DFT results

Formula	System	Theory	Remark	log10 uptake-rate ratio, W(110) over Si3N4, at 550 °C (lower bound)	Upper limit of the log10 uptake-rate ratio W(110)/Si3N4 at 550 °C
bare W(110) versus amorphous Si3N4 with 4.3 NH2 and 4.3 NH per nm²	initial uptake of MoCl5 after the inhibitor p-toluidine (100 Pa; a full layer wherever it stays), at 10 Pa precursor	transition-state theory on rev-vdW-DF2//r2SCAN+rVV10 (no better than guessing on published processes)	this method missed its lab check on sticking probabilities; first steps on ideal surfaces, not a film's selectivity; one patch of a glass that a learned potential made; the limits are for a further step that takes 1 s or no time; the slab has a lower form; this approach missed its lab check on selectivity; uptake on Si3N4 may be too high; uptake on W(110) may be too high	-11.9	1.4